formula; symmetry; system; method; remark; result
BiSbOS2; Cmc2_1; -; DFT (PBEsol); doubtful: two programs disagree under PBEsol; extinction coefficient at 589 nm 1.484
thorium mononitride; -; (001) slab, approximately 13 Å thick; hybrid DFT (HSE06); -; calculated band gap 0.00 eV
Y2Pt4CuGe3; P-4m2; neutral Pt interstitial, 30-atom cell, from the pure elements; hybrid DFT (HSE06); doubtful: it includes the strain energy of another functional's geometry; formation energy 0.51 eV
AgInSe2; R-3m; (11-20) surface, 5.9 Å film; hybrid DFT (HSE06); -; work function 4.88 eV
manganese chromium selenide Mn4CrSe8; R-3m; neutral native Se interstitial (Se_i), simulation box of 26 atoms; BEEF-vdW; -; "density of states within about 0.4 eV of the Fermi level 0.601 states/eV per atom; spin polarisation near the Fermi level -18.82 %; net spin moment of the cell 33.34 μB; largest spin moment on one atom 3.928 μB"
intermetallic TiNiAl2(001) surface; Cmcm; 6.2-Å-thick slab; hybrid DFT (HSE06); -; work function 3.88 eV
intermetallic Co4PdNi(11-20) surface; P3m1; 6.3-Å-thick slab; DFT (PBEsol); -; "density of states within about 0.2 eV of the Fermi level 1.154 states/eV per atom; spin polarisation near the Fermi level -71.41 %; largest spin moment on one atom 1.979 μB"
intermetallic FeCoPtNi(100) surface; I-4m2; 5.5-Å-thick slab; HISS; doubtful: the cells may be in different spin or electronic states, so their differences needn't come from the stated change; "density of states within about 0.2 eV of the Fermi level 0.203 states/eV per atom; spin polarisation near the Fermi level 9.22 %"
L12 Fe3Ge; -; Zr-for-Fe substitution (Zr_Fe), 4.17% Zr substitution; DFT (PBEsol); -; "lattice constant a 3.618 Å; mean distance from the doped site to its 12 nearest neighbours 2.665 Å; change in volume per atom 2.936 %"
Te4O9; R-3; Ti-for-Te substitution (Ti_Te) (6-fold site), sublattice concentration 1/8; r2SCAN+rVV10; -; "lattice constant a 9.355 Å; lattice constant c 13.96 Å; change in volume per atom -2.420 %"
Y3PO3; P-1; F-for-O substitution (F_O) (site 3 of 3), sublattice concentration 1/12; r2SCAN+D3(BJ)-ATM; -; "net spin moment of the cell 1 μB; largest spin moment on one atom 0.119 μB"
WAlN2; P3m1; (11-20) surface, 4.5 Å film; optB88-vdW; -; ionization potential 3.93 eV
lutetium titanate; C2/m; neutral Ti vacancy (V_Ti), simulation box of 33 atoms; DFT (r2SCAN); doubtful; calculated widest gap near the Fermi level 2.370 eV
Tl2AlGaSe4; I-42m; -; MACE-MPA-0 (machine-learned potential); -; volume 27.8 Å³/atom
RbTlIn2I2Cl2; P2/m; -; PBEsol0+SOC; doubtful: the cell and its end members may not have kept one structure; energy of mixing from RbTlIn2I4 and RbTlIn2Cl4 in the P2/m structure 59.29 meV/atom
Zr2Zn3Ga3; Pmmm; neutral Zn vacancy (site 1 of 3), 32-atom cell; DFT (r2SCAN); -; "mean outward shift of the defect site's first shell of neighbours -0.026 Å; largest shift of a host atom 0.074 Å"
scandium carbide Sc4C3; I-43d; Pb-for-Sc substitution (Pb_Sc), sublattice concentration 1/16; SCAN; -; "net spin moment of the cell 0.990 μB; largest spin moment on one atom 0.104 μB"
Pt2Ni3Al5; P4/mmm; (101) surface, 5.8 Å film; PET-OMAD-S (machine-learned potential); -; surface energy 1.99 J/m2
WC-type hafnium monosulfide; P-6m2; -; AM05; -; density of states within about 0.4 eV of the Fermi level 0.116 states/eV per atom
indium monotelluride-II; -; Sr-for-In substitution (Sr_In), sublattice concentration 1/16; DFT (r2SCAN); -; substitution energy -2.50 eV
AgScSrTe2Se; Cmc2_1; -; PET-OMat-S+D3(BJ) (machine-learned potential); -; bulk modulus 45 GPa
MoWSeTe3; Pmn2_1; 2D form, 2L; SCAN; -; calculated smallest direct gap 0.943 eV
Mo3TaS6Se2; P-6m2; Cl-for-S substitution (Cl_S) (site 3 of 3), sublattice concentration 1/18; HSE06+D3(BJ); -; density of states within about 0.4 eV of the Fermi level 0.257 states/eV per atom
magnesium copper nickel germanide Mg2CuNiGe2; Ibam; -; hybrid DFT (HSE06); -; calculated band gap 0.00 eV
YScAgCu; P4mm; (110) surface, 7.2 Å film; DFT (PBEsol); -; density of states within about 0.2 eV of the Fermi level 0.899 states/eV per atom
RhGaSb; F-43m; (110) surface, 6.5 Å film; DFT (PBEsol); -; surface energy 1.01 J/m2
Sc2O2ClBr; -; 2D form; HSEsol; -; "calculated widest gap near the Fermi level 4.750 eV; calculated gap between filled and empty levels 4.750 eV"
Sn3Pb3S2Se4(10-10) surface; P-3m1; 10.9-Å-thick slab; hybrid DFT (HSE06); doubtful: it includes the strain energy of another functional's geometry; surface energy 0.28 J/m2
Hf3ZrSSe7; P3m1; Te substituting for Se (site 7 of 7), 1 in 21; r2SCAN+D3(BJ); -; "lattice constant a 3.753 Å; lattice constant c 24.79 Å; mean distance from the doped site to its 3 nearest neighbours 2.869 Å; change in volume per atom 1.103 %"
NbW2Mo8; C2/m; -; vdW-DF2; -; density of states within about 0.4 eV of the Fermi level 0.599 states/eV per atom
PdTeI; P42/mmc; (001) surface, 11.2 Å film; r2SCAN+SOC; -; ionization potential 5.45 eV
strontium ruthenium germanide SrRuGe3; I4mm; (100) slab, 6.6-Å-thick slab; hybrid DFT (HSE06); -; calculated band gap 0.00 eV